Calculated properties

Crystal; Space group; System; Functional; Remark; Result
one germanium atom incorporated on the nickel sublattice of NiAl at 1.4 Å below the aluminum-terminated (100) face; -; -; RPBE on rescaled rev-vdW-DF2 geometries; "the same calculation in rev-vdW-DF2 missed its lab check on pure metals; metastable, as the impurity lies over 1 eV lower away from the site; reference state: run without spin, though it may be magnetic"; segregation energy E_seg with respect to the same type of site at a depth of 4.3 Å (negative if this site is favoured) -0.27 eV
w-Al₀.₇₅Sc₀.₂₅N with 6.25% O on the anion sublattice and 2.08% compensating vacancies on the cation sublattice; -; (0001) film, 0% epitaxial strain, one Al₃₅Sc₁₂N₄₅O₃ SQS supercell; LDA; not checked against measurements; longitudinal acoustic velocity along c (open circuit) 9.09 km s⁻¹
MoOCl₃* on tetragonal MoSi₂(110) (Mo/Si termination); -; -; RPBE//rev-vdW-DF2; the same calculation in rev-vdW-DF2 missed its lab check on binding energies; "Gibbs adsorption energy within the harmonic approximation at 200 °C and 10 Pa -1.16 eV; Gibbs adsorption energy within the harmonic approximation at 300 °C and 10 Pa -0.85 eV; Gibbs adsorption energy within the harmonic approximation at 400 °C and 10 Pa -0.54 eV"
SiHMe3 adsorbed on bare β-Ga2O3(010); -; adsorbed as the whole molecule, 0.73 per square nanometre; RPBE-D3//r2SCAN+rVV10; "not checked against measurements; the surface is metastable, as it has a lower form; at best metastable, as a reacted form is lower in r2SCAN+rVV10"; adsorption energy, defined as E(adsorbate/surface) − E(surface) − E(free adsorbate) -0.92 eV
Ni2Al3; P-3m1; cleavage on the (0001) plane, D513 structure, cut between atomic planes 1.44 Å apart, with Al outermost on both sides; PBEsol on rescaled r2SCAN geometries; not checked against measurements; "relaxed W_sep (1×1 cell, total for the two surfaces) 3.70 J m⁻²; rigid W_sep (both faces together, unrelaxed) 3.76 J m⁻²; maximum traction under rigid separation (estimated at the r2SCAN peak-traction opening) 23.7 GPa"
loss of Cl⁻ from gaseous SiCl(OSiH₃)⁻ to give Si(OSiH₃); -; -; ωB97M-V//ωB97X-D3(BJ); not checked against measurements; D(0 K) 1.76 eV
wurtzite AlN alloyed with Mg and Zr at 4.17% and 4.17% of the cation sites, respectively; -; unstressed, one Al₄₄Mg₂Zr₂N₄₈ SQS, uniform polarity inversion across the flat-layer hexagonal state; r2SCAN; not checked against measurements; "ΔE_sw (switching barrier) 198.3 meV per formula unit; relative energy of the reversed state (initial state = 0, dopants not redistributed) 2.2 meV per formula unit; spontaneous polarization P_s (half the switched charge along c) 129.9 μC/cm2"
a-InGaZnO₄ (low density, 5.53 g/cc); -; O atom (bonded to 1 In, 1 Ga and 1 Zn at 1.83 to 2.07 Å), non-defective cell, melt-quench realization 6; LAK on r2SCAN geometries; "such values missed their lab check; a learned potential made the glass"; electric quadrupole coupling constant C_Q of the O-17 nucleus 4.71 MHz
migration of the Ir self-interstitial along the Σ5 (310)[001] STGB in CsCl-type IrAl; -; -; r2SCAN; not checked against measurements; segregation energy relative to the same defect in bulk IrAl (negative = favourable) -7.78 eV
dissociation of adsorbed Rh(CO) into Rh* and CO* on Rh(111); -; -; rev-vdW-DF2; this method puts whole depositions too far uphill; ΔE_rxn (species adsorbed separately) 0.14 eV
gaseous AgCp⁺; -; doublet, cation of: (cyclopentadienyl)silver; ωB97X-D3(BJ); -; zero-point vibrational energy 2.225 eV
the reaction HCOOH* → CHOH* + O* on Mo(110) precovered with 8.9 Cl per nm²; -; 1.12 nm² cell; optB88-vdW//rev-vdW-DF2; "the same calculation in rev-vdW-DF2 missed its lab check on clean surfaces' barriers; the layer rearranges into a higher form than its reference, and a lower one may exist; it binds differently on the clean surface"; coverage-induced shift of the transition-state energy from its clean-surface value, both relative to the gas phase 1.65 eV